{"formula": "MgSn2O3", "case": "sheet", "xc": "DFT-LDA", "electron effective mass m* [m_e]": 0.86}
{"formula": "hexagonal boron nitride", "case": "+2.25% shear deformation between [11-20] and [1-100]", "xc": "rev-vdW-DF2", "electron effective mass m* [m_e]": 0.53}
{"formula": "Ti2CaSrO6", "sg": "I-42m", "xc": "DFT (PBEsol)", "remark": "doubtful", "electron effective mass m* [m_e]": 0.80}
{"formula": "HfPtS4", "sg": "P2/m", "xc": "DFT (PBE)", "electron effective mass m* [m_e]": 0.44}
{"formula": "TaScSr2O6", "sg": "Amm2", "xc": "r2SCAN meta-GGA", "remark": "doubtful", "electron effective mass m* [m_e]": 0.48}
{"formula": "ordered Sn0.2Si0.8C", "sg": "I-4m2", "xc": "GFN1-xTB (tight binding)", "electron effective mass m* [m_e]": 0.44}
{"formula": "SnZrPb2O6", "sg": "P4mm", "xc": "optB88-vdW", "electron effective mass m* [m_e]": 0.41}
{"formula": "cadmium metastannate", "sg": "R32", "xc": "DFT (PBEsol)", "electron effective mass m* [m_e]": 0.15}
{"formula": "γ-Zn3P2O8", "case": "+2% [010] uniaxial strain, lateral dimensions fixed", "xc": "DFT (PBEsol)", "electron effective mass m* [m_e]": 0.43}
{"formula": "lead metastannate", "sg": "Pm-3m", "case": "lattice parameters set to PbTiO3 values", "xc": "r2SCAN meta-GGA", "remark": "doubtful", "electron effective mass m* [m_e]": 0.30}
{"formula": "ordered CuCl0.5Br0.5", "sg": "P3m1", "xc": "GFN1-xTB (tight binding)", "electron effective mass m* [m_e]": 0.37}
{"formula": "ScGaAl2Se6", "sg": "R3", "xc": "DFT (PBEsol)", "electron effective mass m* [m_e]": 0.36}